formula, case, functional, remark, result
elementary step SiH2Cl* + * → SiHCl* + H* on Mo(321), -, RPBE//rev-vdW-DF2, -, activation energy from the adsorbed reactant 0.09 eV
the reaction Rh(PF3)* → Rh* + PF3* on Al/Rh-terminated RhAl(110), -, optB88-vdW//rev-vdW-DF2, the same calculation in rev-vdW-DF2 missed its lab check, activation energy from the adsorbed reactant 1.04 eV
surface dissociation step C2H4(ad) → 2 CH2(ad) on platinum(111), -, RPBE//rev-vdW-DF2, -, activation energy from the adsorbed reactant 2.12 eV; transition-state energy referenced to the vapour-phase reactant 1.40 eV
reaction Ru(CH2CHCH2)2(cod)* → Ru(cyclo[CCH2CH2CHCHCH2CH2CH])(CH2CHCH2)2* + H* on Ru(0001), "cod: 1,5-cyclooctadiene", optB88-vdW//rev-vdW-DF2, the same calculation in rev-vdW-DF2 missed its lab check; it probably has a faster way to split, activation energy from the adsorbed reactant 0.84 eV; transition-state energy referenced to the vapour-phase reactant -0.61 eV
elementary step CHCHCCH* + * → CHCCHC* + H* on Ir(211), -, optB88-vdW//rev-vdW-DF2, the same calculation in rev-vdW-DF2 missed its lab check, activation energy from the adsorbed reactant 0.75 eV
CH2C(C)CH2* → CH2C(C)CH* + H* on the Al-terminated RuAl(100) surface, -, optB88-vdW//rev-vdW-DF2, the same calculation in rev-vdW-DF2 missed its lab check, activation energy from the adsorbed reactant 1.94 eV
elementary step CH2NH2* + * → CHNH2* + H* on Cu(111), -, rev-vdW-DF2, this method missed its lab check, activation energy from the adsorbed reactant 1.05 eV
elementary step AlHF* + * → AlH* + F* on Rh(111), -, optB88-vdW//rev-vdW-DF2, the same calculation in rev-vdW-DF2 missed its lab check; a bond is so stretched that an adsorbate may be little more than its pieces, activation energy from the adsorbed reactant 2.29 eV
dissociation of cyclo[CH2CH2CH2CH2CH2]* into cyclo[CH2CH2CH2CH2CH]* and H* on the Si-terminated PtSi(011) surface (axes b < a < c), -, RPBE//rev-vdW-DF2, "the reactant is unbound in this method, so this means little", activation energy from the adsorbed reactant 1.32 eV
the reaction CHOH* → HCO* + H* on Al-terminated Al3Ta(110), -, RPBE//rev-vdW-DF2, -, activation energy from the adsorbed reactant 0.82 eV
"loss of one F atom from adsorbed SiHF3 to the Ni/Si-terminated NiSi(111) surface, leaving SiHF2* and F*", -, r²SCAN+rVV10//rev-vdW-DF2, the same calculation in rev-vdW-DF2 missed its lab check, activation energy from the adsorbed reactant 0.79 eV; transition-state energy referenced to the vapour-phase reactant 0.51 eV
reaction Ti(N(CH3)2)2(C2H5)Cl* → Ti(N(CH3)2)2Cl* + C2H5* on Al-terminated Al3Ti(110), -, RPBE//rev-vdW-DF2, -, activation energy from the adsorbed reactant 0.40 eV
SiH2N(CH3)2(a) → N(CH3)2(a) + SiH2(a) at the Si-terminated CoSi2(111) surface, -, r²SCAN+rVV10//rev-vdW-DF2, the same calculation in rev-vdW-DF2 missed its lab check, activation energy from the adsorbed reactant 0.79 eV
ligand detachment step [Al(N(CH3)2)(Me-amd)]_ad → [Al(N(CH3)2)]_ad + [Me-amd]_ad on the Al/Co-terminated CoAl(110) slab, "Me-amd: N,N'-dimethylacetamidinate", RPBE//rev-vdW-DF2, -, activation energy from the adsorbed reactant 0.89 eV
the reaction TaNCl3* → TaCl3* + N* on N-terminated ε-TaN(10-11), -, RPBE//rev-vdW-DF2, the saddle is mainly another motion than the bond's breaking, activation energy from the adsorbed reactant 1.75 eV
reaction cyclo[CH(Si)CHCHCHCH]* → (Cp)* + Si* on Si-terminated NiSi2(111), -, r²SCAN+rVV10//rev-vdW-DF2, the same calculation in rev-vdW-DF2 missed its lab check, activation energy from the adsorbed reactant 1.05 eV